At the HISS level, a Hf–F defect pair (Hf_{Si}–F_{O}) in quartz (silica) (space group #154) (net spin 0 μB at charge +1 and 1 μB at charge 0, in a metastable form at charge +1) (remark: it has rearranged away from the named sites; one charge is never the lowest (negative U); the carrier changes its orbital on the way; one vibration describes it poorly; other motions may carry the capture; such barriers missed their lab check, and real ones can be far lower) shows a Marcus-theory energy barrier to electron capture, initial charge +1 of 0.02 eV.